DFT results

Formula; Symmetry; System; Theory; Remark; Result
InP; -; interstitial C, q = +2, without phonon-carrier scattering; PBEsol (partly with r²SCAN force constants) + T-matrix and Boltzmann transport; "the same calculation in r2SCAN missed its lab check on dopants that give free carriers; the defect's scattering is probably a little low; from a small supercell, whose images affect the defect strongly"; "lattice contribution to the thermal conductivity at room temperature with 1 × 10¹⁷ defects per cm³ 49.5 W/(m·K); κ_lat(300 K) at a defect concentration of 1×10¹⁸ cm⁻³ 42.6 W/(m·K); 300 K lattice thermal conductivity at a defect density of 1E19 cm-3 27.5 W/(m·K); lattice contribution to the thermal conductivity at room temperature with 1 × 10²⁰ defects per cm³ 12.3 W/(m·K)"
H_i in a-In-Ga-Sn-O (In:Ga:Sn = 1:1:1); -; -; DD-PBE0; "a learned potential made the glass; not checked against measurements; some of its traps are shallow in r2SCAN, and may ionise in a larger cell"; site-to-site spread (1σ) in the energy of an OH group next to two trapped electrons, referenced to the hydride, for charge state -1 0.23 eV
H interstitial near the Ge(001) interface with Al2O3; -; 0.7 Å into the amorphous Al2O3 from interface 1, the upper (001) face of Ge against Al2O3, bonded to 1 O at charge +1, bonded to 1 O at charge -1; TASK; "one site in one model; one charge is only metastable; includes a wider rearrangement of the stack; the H stays a proton, with its electrons on the stack's own atoms; its depth differs with its charge; the same calculation in HSE06 missed its lab check"; "ε(+1/0) − E_VBM, Ge 2.07 eV; ε(0/-1) − E_VBM, Ge -1.13 eV"
Si2N2O; Cmc21; B on Si's site next to O on N's site, charge 0, C1 symmetry, local vibrational mode: the highest of 2, mainly a stretch of O-B; PBEsol at r²SCAN's lattice; "its lab check passed, but had no case like this; may lie within the host's longitudinal optical band"; harmonic vibrational wavenumber 1231 cm-1
a single Al adatom on Mo(110) under 1.5% of biaxial tension; -; -; r²SCAN+rVV10; this method missed its lab check on metal adatoms; adatom adsorption energy, E_ads = E(slab+atom) − E(slab) − E(atom) -4.269 eV
rutile TiO2; P42/mnm; Y on Ti's site, charge 0, spin 1/2, about C1 symmetry, nucleus: O with 2 Ti at 1.89 to 1.90 Å and 1 Y at 2.18 Å, 2.67 Å from the atom with the most spin; HSE; -; "¹⁷O A-tensor eigenvalue of smallest magnitude -0.03 MHz; ¹⁷O principal hyperfine coupling constant (middle by magnitude) 0.05 MHz; principal component of A(¹⁷O) with the largest absolute value -12.8 MHz; core contribution to the ¹⁷O Fermi contact term 3.43 MHz"
pristine Rh(111); -; I atom (bonded to H, and to 3 Rh of the surface) of intact adsorbed HI, surface concentration Γ = 1.01 nm⁻²; r²SCAN on r²SCAN+rVV10 geometries; at best metastable, as a reacted form is lower; "ground-state partial charge on I from Bader analysis 0.28 e; Q_Bader of I (final state, incl. core-hole charge) 0.29 e; extra electrons in the adsorbate's Bader volumes with the core hole relative to the ground state (overestimate of charge transfer) 0.93"
amorphous mixed oxide of indium, gallium and zinc in the atomic proportions 2:3:1; -; Ga atom (bonded to 5 O at 1.82 to 2.10 Å), defect-free quenched configuration #3; r²SCAN; "such values missed their lab check; a learned potential made the glass"; "⁷¹Ga QCC (C_Q) 17.0 MHz; EFG asymmetry parameter η 0.50"
fcc Cu(111) junction with an O areal density of 28.6 × 10¹⁸ m⁻² between the two Cu leads; -; written from bottom to top, close-packed rows parallel, upper lead a twin of the lower; PBEsol + Landauer transport; "the same calculation in r2SCAN missed its lab check on sharp joins of pure metals; an idealized interface; a lower structure may exist"; "area-normalized resistance 53.6 fΩ m²; average probability of electron reflection 98.4 %; Landauer conductance per unit area 0.01837 ×10¹⁵ S/m²"
an extra Ar atom in amorphous Ti35Si22N43; -; mean over cells, no tunneling; PBEsol + harmonic transition-state theory on rescaled r²SCAN geometries and vibrations; "not checked against measurements; a most stable site has a host atom moved to another place, and a lower one may have been missed; mostly host atoms move at a saddle, so the prefactor is poor; leaves out a cell with no converged saddle; for H in metallic glasses such barriers are mostly above the measured ones; a learned potential made the glass; may be off by several orders of magnitude"; "decimal logarithm of diffusivity D in m²·s⁻¹ at T = 25 °C -75.8; decimal logarithm of diffusivity D in m²·s⁻¹ at T = 100 °C -62.0; decimal logarithm of diffusivity D in m²·s⁻¹ at T = 400 °C -37.6"
V_O defect in the interface region of a-ZrO2 on a-SiO2; -; z = 2.7 Å into a-SiO2 (z = 0 at interface 2), bonding neighbors: 2 Si; r²SCAN; "one site in one model; a metastable level in HSE06; not converged with the cell's size; the same calculation in HSE06 missed its lab check"; "E(+2/+1) − EV, with EV of amorphous ZrO2 2.66 eV; E(+1/0) − EV, with EV of amorphous ZrO2 1.65 eV"
rhombohedral YOF; -; Li-on-Y substitution; HSE; the host's gap may be too narrow; "(0/2-) level relative to the valence band maximum 2.01 eV; (0/2-) level's depth below the conduction band minimum 4.62 eV"